ZrSiO4 [C2] by r2SCAN (remark: doubtful: it includes the strain energy of another functional's geometry) => formation enthalpy -3.2 eV per atom [lab value: ZrSiO4 (phase not stated): formation enthalpy = -2033.4 kJ/mol (298 K)]
LaY5Nb2O14 [C2/m] by rSCAN (remark: doubtful: it includes the strain energy of another functional's geometry) => formation enthalpy -3.7 eV per atom